TASK gives GaSnInF6 (space group P3) a directionally averaged hole effective mass (harmonic mean) of 2.554 mₑ.
DFT (PBEsol) predicts that GaInCu2O4 (space group Pnnm) (remark: doubtful) has a directionally averaged hole effective mass (harmonic mean) of 2.901 mₑ.
vdW-DF2 gives SnB2O3F2 (space group P31m) a directionally averaged hole effective mass (harmonic mean) of 1.642 mₑ.
LDA (VWN) predicts that Cd4CsP2As (space group P4/mmm) has a directionally averaged hole effective mass (harmonic mean) of 0.145 mₑ.
HSE06+D3(BJ) predicts that GaIn3Te2SeS (space group Cm) has a directionally averaged hole effective mass (harmonic mean) of 0.272 mₑ, a Hill-averaged shear modulus GH of 15.88 GPa, a polycrystalline Young's modulus (Hill) of 40.17 GPa, a largest normal-mode wavenumber at the simulation cell's Brillouin-zone center of 296.5 cm⁻¹, a mixing energy relative to In3GaTe2Se2 and In3GaTe2S2 in the Cm structure of -1.137 meV atom⁻¹ and a Hill-averaged Poisson ratio of 0.265.
r2SCAN+D3(BJ)-ATM gives caesium tellurate (space group I-42m) (remark: doubtful) a directionally averaged hole effective mass (harmonic mean) of 7.566 mₑ.
r2SCAN meta-GGA predicts that PbTi2O5 (space group Pmmn) has a directionally averaged hole effective mass (harmonic mean) of 1.551 mₑ.
DFT (PBEsol) predicts that Sn2Pb3MgTe6 (space group P3m1) has a directionally averaged hole effective mass (harmonic mean) of 0.092 mₑ, a Hill-averaged shear modulus GH of 25.94 GPa, a polycrystalline Young's modulus (Hill) of 65.59 GPa, an elastic stiffness c11 of 78.30 GPa and an elastic stiffness c12 of 25.01 GPa.
r2SCAN+D3(BJ) gives MgCd2HgS4 (space group Amm2) a directionally averaged hole effective mass (harmonic mean) of 0.375 mₑ.
r2SCAN meta-GGA predicts that Mg5S2Se3 (space group Imm2) has a directionally averaged hole effective mass (harmonic mean) of 0.938 mₑ.
r2SCAN meta-GGA gives InAuHf (space group F-43m) (remark: doubtful: two programs disagree under PBEsol) a directionally averaged hole effective mass (harmonic mean) of 0.512 mₑ.
r2SCAN meta-GGA gives Na6OPo2 (space group P-3m1) a directionally averaged hole effective mass (harmonic mean) of 0.930 mₑ.
r2SCAN meta-GGA gives Ga2La2O2Se3S (space group Pmc21) (remark: doubtful) a directionally averaged hole effective mass (harmonic mean) of 0.540 mₑ.
r2SCAN meta-GGA predicts that TaSn2ScO6 (space group Amm2) has a directionally averaged hole effective mass (harmonic mean) of 0.602 mₑ.
DFT (PBEsol) predicts that SrSF (space group C2/m) has a directionally averaged hole effective mass (harmonic mean) of 1.509 mₑ, a Hill-averaged shear modulus GH of 28.68 GPa, a polycrystalline Young's modulus (Hill) of 72.76 GPa, a Hill-averaged Poisson ratio of 0.268 and a polycrystalline longitudinal sound velocity of 4.730 km/s.
DFT (PBEsol) gives diyttrium triselenide (space group C2/c) a directionally averaged hole effective mass (harmonic mean) of 0.386 mₑ, a Hill-averaged shear modulus GH of 28.36 GPa, a polycrystalline Young's modulus (Hill) of 70.89 GPa, a Hill-averaged Poisson ratio of 0.250 and a polycrystalline longitudinal sound velocity of 4.144 km/s.
TASK gives ZrSi3C4 (space group P-4m2) (remark: doubtful) a directionally averaged hole effective mass (harmonic mean) of 0.689 mₑ.
PBEsol+D3(BJ) gives InZnRbBr6 (space group P312) a directionally averaged hole effective mass (harmonic mean) of 1.449 mₑ.
r2SCAN+D3(BJ)-ATM gives AlGaS2Se (space group Cm) a directionally averaged hole effective mass (harmonic mean) of 1.051 mₑ.
DFT (PBEsol) predicts that Ga3Sc4N7 (space group R-3m) has a directionally averaged hole effective mass (harmonic mean) of 0.547 mₑ, a Hill-averaged shear modulus GH of 137.4 GPa, a polycrystalline Young's modulus (Hill) of 340.2 GPa, an elastic stiffness c11 of 428.8 GPa and an elastic stiffness c12 of 124.3 GPa.
DFT (PBEsol) gives Tl2MgSiTe4 (space group I-42m) a directionally averaged hole effective mass (harmonic mean) of 0.372 mₑ, a Hill-averaged shear modulus GH of 12.66 GPa, a polycrystalline Young's modulus (Hill) of 32.79 GPa, an elastic stiffness c11 of 38.22 GPa and an elastic stiffness c12 of 18.63 GPa.
optB88-vdW gives SrZnCdF6 (space group P312) a directionally averaged hole effective mass (harmonic mean) of 4.333 mₑ and a mixing energy relative to SrZn2F6 and SrCd2F6 in the P-31m structure of 6.429 meV atom⁻¹.
r2SCAN meta-GGA predicts that BiHgNaBr3Cl3 (space group P1) has a directionally averaged hole effective mass (harmonic mean) of 2.037 mₑ.
rVV10 gives ThZnBr6 (space group C2/m) a directionally averaged hole effective mass (harmonic mean) of 1.534 mₑ, a Hill-averaged shear modulus GH of 9.85 GPa, a polycrystalline Young's modulus (Hill) of 25.48 GPa and a Hill-averaged Poisson ratio of 0.293.
PBEsol+U predicts that ZrAl2O5 (space group Cmcm) has a directionally averaged hole effective mass (harmonic mean) of 1.142 mₑ.
r2SCAN meta-GGA predicts that AlAuS2 (space group C2/c) has a directionally averaged hole effective mass (harmonic mean) of 0.461 mₑ.
HSE06 hybrid DFT predicts that Sc2MgO4 (space group Imma) (remark: doubtful) has a directionally averaged hole effective mass (harmonic mean) of 2.724 mₑ.
GAM predicts that InGaYP3 (space group P63mc) has a directionally averaged hole effective mass (harmonic mean) of 0.375 mₑ.
rVV10 predicts that La4Ge2Br3Cl (space group Cm) has a directionally averaged hole effective mass (harmonic mean) of 0.838 mₑ.
DFT (PBEsol) gives Pb5SSe2Te2 (space group R3m) (remark: doubtful) a directionally averaged hole effective mass (harmonic mean) of 0.113 mₑ.
DFT-LDA predicts that ScInN2 (space group P-3m1) has a directionally averaged hole effective mass (harmonic mean) of 0.412 mₑ.
GAM predicts that ZnBa2O2ClBr (space group I4mm) has a directionally averaged hole effective mass (harmonic mean) of 0.871 mₑ, a Hill-averaged shear modulus GH of 19.20 GPa, a polycrystalline Young's modulus (Hill) of 49.24 GPa, an elastic stiffness c11 of 81.34 GPa and an elastic stiffness c12 of 59.42 GPa.